Computed values

formula, case, theory, remark, result
O(2×2)/Ru(0001) surface with hcp-site O at 1/4 ML coverage, "surface Ru atom (bonded to 9 Ru, and to I of the adsorbate; 1.2 Å below the adsorbate-free surface's top heavy atom; one of 2 alike) beside intact adsorbed HfI4, θ = 0.99 nm⁻²", PBEsol ΔSCF on r2SCAN+rVV10 geometries, "its lab check passed, but had no case like this; partly dissociated, with a bond stretched by over 18%; a bond of the surface opens", "EB(Ru 3d5/2) (EF = 0, calibrated to one experimental line) 279.62 eV; Ru 3d5/2 BE shift from the substrate signal -0.37 eV"
bare RuAl(110), "surface Ru atom (bonded to H, 6 Al and 4 Ru, and to Al of the adsorbate; 0.1 Å above the adsorbate-free surface's top heavy atom) beside reacted AlHMe2 (split into C2H6Al (on Ru) and H (on Ru)), coverage 1.00 per nm²", r2SCAN ΔSCF on r2SCAN+rVV10 geometries, "its lab check passed, but had no case like this; its calibration, in a metal, may not carry over; other products may be lower", "EB(Ru 3d5/2) (EF = 0, calibrated to one experimental line) 278.76 eV"